| Crystal | System | Method | Remark | log₁₀ of uptake rate on TiN(100) over SiO2 (lower limit, 150 °C) | log₁₀ of uptake rate on TiN(100) over SiO2 (lower limit, 250 °C) | log₁₀ of uptake rate on TiN(100) over SiO2 (lower limit, 350 °C) | Upper limit of log10 of the uptake rate on TiN(100) over that on SiO2 at 150 °C | Upper limit of log10 of the uptake rate on TiN(100) over that on SiO2 at 250 °C | Upper limit of log10 of the uptake rate on TiN(100) over that on SiO2 at 350 °C |
|---|---|---|---|---|---|---|---|---|---|
| adsorbate-free TiN(100) paired with non-crystalline SiO2 bearing 4.1 OH per square nanometre | initial uptake of tricarbonyl(trimethylenemethane)ruthenium after the inhibitor 1-hexyne (100 Pa; a full layer wherever it stays), precursor at 10 Pa | transition-state theory on optB88-vdW//r²SCAN+rVV10 (no better than guessing on published processes) | r2SCAN+rVV10 missed its lab check on sticking probabilities; first steps on ideal surfaces, not a film's selectivity; one patch of a glass that a learned potential made; the limits are for a further step that takes 1 s or no time; the reference surface relaxed to a lower form; the slab has a lower form; this approach missed its lab check on selectivity; uptake on TiN(100) is rough | -29.3 | -26.1 | -23.8 | -28.1 | -20.8 | -15.5 |